Computed values

rhombohedral Al₂As₄Ga₂SZn (space group R3m, rhombohedral), light: 638, lifetime: 1, gap: HSE06, bands: semilocal by HSE06, with r2SCAN's spin-orbit correction → theoretical cell absorber Eg 1.57 eV
hexagonal Mn₃SiTiZr (112̄3) (space group P6₃mc, hexagonal) by r2SCAN meta-GGA → surface energy per unit area 2.16 J/m2
tetragonal CdO₂Zn (space group P4̄m2, tetragonal) by r2SCAN meta-GGA → density 6.28 g/cc, signed distance to the hull of all other phases (positive above) 74 meV per atom, atomisation energy per atom 3.43 eV atom⁻¹
monoclinic AlBa₂MnN₃ (space group P2₁, monoclinic) by r2SCAN meta-GGA → maximum atomic magnetic moment μ_max 3.54 μB, μ0M 0.00 T, energy gain of the FM state over the most stable alternative spin configuration -85 meV per magnetic atom
monoclinic As₅CuSn₃ (space group Cm, monoclinic) by r2SCAN+rVV10 → signed distance to the hull of all other phases (positive above) 39 meV per atom, atomisation energy per atom 3.36 eV atom⁻¹, N(EF) 0.17 per eV per atom
Lu2RuO6 (space group Pc) by r2SCAN meta-GGA → total magnetic moment per atom 0.00 μB per atom
orthorhombic Al₄Co₃MnNi (010) (space group Cmmm, orthorhombic) by r2SCAN meta-GGA → surface energy per unit area 2.06 J/m2
tetragonal Cd₂CuNiZn₂ (space group P4mm, tetragonal) by r2SCAN+rVV10 → heat of formation -0.07 eV atom⁻¹
orthorhombic Al₃GaNi₂O₈ (space group C222₁, orthorhombic) by r2SCAN meta-GGA → bulk modulus B0 225 GPa
AgCu2AsS4 (space group I-42m) by AFQMC on cohesion (against r2SCAN+rVV10) → cohesive energy correction ΔE_coh from AFQMC -0.17 eV atom⁻¹
orthorhombic Co₂F₅Li₄O₄P (space group Cmc2₁, orthorhombic) by r2SCAN+U → total magnetic moment per atom 0.00 μB per atom
tetragonal strontium iodide (SrI₂) (space group P4₂/mnm, tetragonal) by diffusion Monte Carlo on cohesion (with LDA's fixed nodes) → DMC cohesive energy 3.46 eV atom⁻¹; vs lab value: SrI2 (Pbca): cohesive energy 225.5 kcal/mol (experimental atomization energy per formula unit)
triclinic O₂₄Ru₄Sr₈TeW (space group P1̄, triclinic) by r2SCAN meta-GGA → total magnetic moment per atom 0.00 μB per atom
monoclinic CoNb₂P (space group P2₁/m, monoclinic) by r2SCAN meta-GGA → total magnetic moment per atom 0.16 μB per atom
cubic calcium sulfate (CaSO₄) (space group P2₁3, cubic) by r2SCAN meta-GGA → elastic shear modulus 10 GPa, tensile modulus 28 GPa; vs lab value: CaSO4 (anhydrite, Cmcm): shear modulus 33.6 GPa (isotropic polycrystalline average), Young's modulus 87 GPa
Mg2BiI (space group I-42d), (101) surface by r2SCAN+rVV10 → surface energy per unit area 0.33 J/m2
tetragonal BaCo₃Sc (space group P4/nmm, tetragonal) by r2SCAN meta-GGA → total magnetic moment per atom 0.81 μB per atom
Li4Ba4BeB29 (space group P4mm) by r2SCAN meta-GGA → heat of formation -0.37 eV atom⁻¹
orthorhombic Fe₄GaMn (space group Cmmm, orthorhombic) by GGA-PBEsol → density 8.81 g/cc, signed distance to the hull of all other phases (positive above) 63 meV per atom, N(EF) 0.77 per eV per atom
tetragonal SiSn₃ (space group I4̄2d, tetragonal) by r2SCAN meta-GGA → total magnetic moment per atom 0.00 μB per atom
monoclinic GaO₃Y (space group C2/c, monoclinic) by r2SCAN meta-GGA → density 5.15 g/cc, atomisation energy per atom 6.07 eV atom⁻¹
triclinic F₄GaH (space group P1̄, triclinic) by r2SCAN+rVV10 → volume per atom 10.1 Å^3/atom
Hg2SnSiAs4 (space group I-4) by r2SCAN+rVV10 → volume per atom 25.9 Å^3/atom
A-site-ordered perovskite Cu₃Fe₄O₁₂Sm (110) by r2SCAN+U (remark: may be polar) → surface energy per unit area 1.36 J/m2